First-principles data

formula & space group & case & theory & remark & substitution energy [eV] \\
\hline
AgAlS2 & P3m1 & Nb substituting for Ag, 1 in 9 & GGA-PBEsol & - & 1.76 \\
K2NaZnF6 & I4/m & Al substituting for Zn, 1 in 4 & PET-OMat-S (machine-learned potential) & - & -7.68 \\
tantalum disilicide (TaSi₂) & #151 & Re_Si defect, sublattice concentration 1/18 & GGA-PBEsol & - & 2.45 \\
mullite-type Bi₂Al₄O₉ & - & Zn_Bi defect, sublattice concentration 1/4 & SevenNet-0+D3(BJ) (machine-learned potential) & - & 1.63 \\
SnPtS₃Se & #12 & Bi_Pt defect, sublattice concentration 1/8 & r²SCAN & - & 1.19 \\
Hf2Ti2SnS10 & - & As substituting for S (next to 1 Sn and 2 Ti) in a sheet, 1 in 30 & PET-MAD-S 1.6 (machine-learned potential) & - & 2.42 \\
Ti2NbAl9 & C2/m & Ga substituting for Al (site 2 of 5), 1 in 27 & PET-OMAD-S (machine-learned potential) & - & -0.07 \\
hexagonal MnCoGe & #194 & Al_Ge defect, sublattice concentration 1/12 & GGA-PBEsol & - & -0.07 \\
iridium diphosphide (IrP₂) & #14 & Ru_Ir defect, sublattice concentration 1/12 & vdW-DF-cx & doubtful: it includes the strain energy of another functional's geometry & 0.86 \\
HfZrTaSe6 & P3m1 & Te substituting for Se (site 2 of 6), 1 in 24 & PET-OMat-S (machine-learned potential) & doubtful: it includes the strain energy of another functional's geometry & 0.86 \\
reidite (zirconium orthosilicate) & - & Mg_Zr defect, sublattice concentration 1/8 & MACE-MPA-0 (machine-learned potential) & - & 6.62 \\
Hf₅Te₄ & #87 & Mn_Hf defect (13-fold site), sublattice concentration 1/15 & r²SCAN & - & 1.01 \\
FeSi-type ruthenium monosilicide & #198 & Nb_Ru defect, sublattice concentration 1/16 & MS1 & doubtful: it includes the strain energy of another functional's geometry & 1.18 \\
La₂AsSb & #166 & Bi_Sb defect, sublattice concentration 1/7 & MACE-MPA-0 (machine-learned potential) & - & 0.45 \\
Y₆PtTe₃S₂ & #12 & Se_Te defect (site 1 of 2), sublattice concentration 1/12 & SevenNet-0 (machine-learned potential) & - & -0.63 \\
RbCuC2 & P42/mmc & Sr substituting for Rb, 1 in 8 & r²SCAN & - & -0.62 \\